Mo3WReS9Te in Cm | HSE06+D3(BJ) | enthalpy of formation: -0.8 eV per atom